Simulation summary

compound & space group & method & formation energy [eV/atom] \\
\hline
Sn$_2$HgSe$_3$ & C2/c & PBEsol & -0.26 \\
Cu$_4$ZnCdPb$_2$Te$_8$ & Amm2 & PET-OMat-S (machine-learned potential) & -0.19 \\